LDA run on wurtzite GaN with Ti on 18.8% of the cation sites and compensating vacancies on 6.25% of the cation sites, stress-free, one quasi-random Ga36Ti9N48 cell (remark: not checked against measurements) finished: cell length a = 3.185 Å, c-axis length = 5.108 Å
LDA run on wurtzite GaN with 4.17% Lu on the cation sublattice, fully relaxed, single Ga₄₆Lu₂N₄₈ SQS (remark: not checked against measurements) finished: cell length a = 3.173 Å, c-axis length = 5.159 Å
HSE run on (Be, Hf)-codoped w-AlN with Be on 4.17% and Hf on 4.17% of cation sites, fully relaxed, single Al₄₄Be₂Hf₂N₄₈ SQS (remark: not checked against measurements) finished: cell length a = 3.118 Å, c-axis length = 4.962 Å
HSE run on wurtzite ZnO with Li on 16.7% of the cation sites and Al on 16.7% of the cation sites, stress-free, one quasi-random Zn32Li8Al8O48 cell (remark: not checked against measurements) finished: cell length a = 3.207 Å, c-axis length = 5.111 Å
GGA-PBEsol run on orthorhombic Li1 Rh3 (Imm2), lattice constants a < c < b finished: cell length a = 2.640 Å, lattice parameter b = 8.538 Å, unit cell dimension c = 4.625 Å
LDA run on wurtzite AlN with 8.33% La on the cation sublattice, (0001) film, -2% biaxial strain, one Al₄₄La₄N₄₈ SQS (remark: not checked against measurements) finished: cell length a = 3.098 Å, c-axis length = 5.107 Å
r2SCAN+rVV10 run on zinc blende ZnO doped with 33.3% Ca on the cation sites, fully relaxed, single Zn₃₂Ca₁₆O₄₈ SQS (remark: not checked against measurements) finished: cell length a = 4.732 Å
r2SCAN+rVV10 run on the 180° domain wall on (10-10) in wurtzite Al0.583In0.417N, the zigzag inversion boundary IDB*, one random arrangement of 216 sites finished: single-domain lattice parameter a = 3.276 Å, cell length c (monodomain) = 5.289 Å
GGA-PBEsol run on Zn/Ti co-substituted AlN in the layered hexagonal phase, kept flat, with cation-site fractions of 16.7% and 16.7%, respectively, fully relaxed, single Al₃₂Zn₈Ti₈N₄₈ SQS (remark: not checked against measurements) finished: cell length a = 3.348 Å, c-axis length = 4.238 Å
LDA run on polar orthorhombic ZrO₂ (space group Pca2₁), film orientation (001), biaxial strain ε = +2% (remark: not checked against measurements) finished: cell length a = 5.318 Å, lattice constant b = 5.117 Å, c-axis length = 4.964 Å
GGA-PBEsol run on polar orthorhombic HfO₂ whose cation sites are 3.12% Y and 3.12% Gd, with 1.56% of the O sites vacant to compensate, fully relaxed, single Hf₃₀YGdO₆₃ SQS (remark: not checked against measurements) finished: cell length a = 5.244 Å, lattice constant b = 5.034 Å, c-axis length = 5.072 Å
GGA-PBEsol run on zinc blende Al₀.₆₇Sc₀.₃₃N with substitutional O on 12.5% of anions, charge-compensated by cation vacancies on 4.17% of the cation sublattice, fully relaxed, single Al₃₀Sc₁₆N₄₂O₆ SQS (remark: not checked against measurements) finished: cell length a = 4.517 Å
r²SCAN run on half-Heusler MgAuSn finished: cell length a = 6.4395 Å; vs lab value: a = 6.41 Å (filled zinc blende type)
r2SCAN+rVV10 run on polar Pca2₁ phase of HfO₂ with 6.25 cat.% Pb and compensating vacancies on 3.12% of O sites, fully relaxed, single Hf₃₀Pb₂O₆₂ SQS (remark: not checked against measurements) finished: cell length a = 5.262 Å, lattice constant b = 5.008 Å, c-axis length = 5.079 Å
GGA-PBEsol run on rock-salt MgO with 1 Ca for Mg in 16 formula units, stress-free, space group Im-3m, pseudocubic axes a ≤ b ≤ c (remark: not checked against measurements) finished: a-axis length = 4.253 Å, lattice parameter b = 4.253 Å, cell length c = 4.253 Å, V/f.u. = 19.24 Å^3
LDA run on polar Pca2₁ phase of Hf₀.₅Zr₀.₅O₂ with 12.5 cat.% Gd and compensating vacancies on 3.12% of O sites, (111) film, 0% biaxial strain, one Hf₁₄Zr₁₄Gd₄O₆₂ SQS (remark: not checked against measurements) finished: cell length a = 5.201 Å, lattice constant b = 5.050 Å, c-axis length = 5.096 Å
r²SCAN run on Ca-Zr codoped zincblende GaN with 4.17% and 4.17% of the cations replaced, respectively, fully relaxed, single Ga₄₄Ca₂Zr₂N₄₈ SQS (remark: not checked against measurements) finished: cell length a = 4.550 Å
HSE run on polar Pca2₁ Hf₀.₅Zr₀.₅O₂ with cation-site La and anion-site F fractions of 3.12% and 1.56% respectively, fully relaxed, single Zr₁₆Hf₁₅LaO₆₃F SQS (remark: not checked against measurements) finished: cell length a = 5.275 Å, lattice constant b = 5.068 Å, c-axis length = 5.097 Å
r2SCAN+rVV10 run on perovskite LaAlO3, (110) film at -2% biaxial strain, space group Imma, pseudocubic axes a ≤ b (remark: not checked against measurements) finished: a-axis length = 3.767 Å, lattice parameter b = 3.768 Å, cell length c = 3.705 Å, V/f.u. = 52.56 Å^3, average bond angle at the anions bridging octahedra = 171.0 degrees, max. cell-angle deviation from 90° = 1.9 degrees
GGA-PBEsol run on LaScO₃ with the perovskite structure, space group 62 (Pnma), zero applied stress, pseudo-cubic basis with c ≥ b ≥ a finished: a-axis length = 4.019 Å, lattice parameter b = 4.031 Å, cell length c = 4.031 Å, V/f.u. = 65.31 Å^3
LDA run on rock salt AlN with B on 12.5% of the cation sites and Y on 12.5% of the cation sites, stress-free, one quasi-random Al36B6Y6N48 cell (remark: not checked against measurements) finished: cell length a = 4.176 Å
r2SCAN+rVV10 run on phosphorus-substituted Al₀.₆₇Sc₀.₃₃N in the wurtzite structure at an anion-site concentration of 4.17%, fully relaxed, single Al₃₂Sc₁₆P₂N₄₆ SQS (remark: not checked against measurements) finished: cell length a = 3.287 Å, c-axis length = 5.056 Å
r2SCAN+rVV10 run on polar orthorhombic (Pca21) ZrO2 with Ba on 3.12% of the cation sites and compensating vacancies on 1.56% of the O sites, stress-free, one quasi-random Zr31BaO63 cell (remark: not checked against measurements) finished: cell length a = 5.291 Å, lattice constant b = 5.062 Å, c-axis length = 5.110 Å
LDA run on wurtzite AlN with 83.3% Ga on the cation sublattice, fully relaxed, single Ga₄₀Al₈N₄₈ SQS finished: cell length a = 3.141 Å, c-axis length = 5.113 Å